Computed values

r2SCAN predicts that Li(i)× in GaTl2LiF6 [P-3m1, #164] (30-atom supercell, referenced to the pure elements) has a formation energy of 0.40 eV.